## monoclinic AuCa4Pt (C2/c)
SevenNet-0 (machine-learned potential) results
lowest optical phonon at the zone centre (negative if imaginary): -46.84 cm⁻¹

## hexagonal As2PdY2 (P6_3mc)
PET-OMat-S (machine-learned potential) results
lowest optical phonon at the zone centre (negative if imaginary): 50.63 cm⁻¹

## YScPd4Sn2 (R-3m)
DFT-PBEsol results
lowest optical phonon at the zone centre (negative if imaginary): 54.86 cm⁻¹

## Y2ScGe2 (P4/mbm)
SevenNet-0 (machine-learned potential) results
lowest optical phonon at the zone centre (negative if imaginary): 83.36 cm⁻¹

## Ta2Pd3 (I4/mmm)
DFT-PBEsol results
lowest optical phonon at the zone centre (negative if imaginary): 78.22 cm⁻¹

## Y3Rh2In (P4/mmm)
PET-MAD-S 1.6 (machine-learned potential) results
lowest optical phonon at the zone centre (negative if imaginary): 54.69 cm⁻¹

## cubic GaNiPdTi (F-43m)
SevenNet-0 (machine-learned potential) results
lowest optical phonon at the zone centre (negative if imaginary): 31.51 cm⁻¹

## orthorhombic Ca3Zn (Pnma)
PET-MAD-S 1.6 (machine-learned potential) results
lowest optical phonon at the zone centre (negative if imaginary): 47.06 cm⁻¹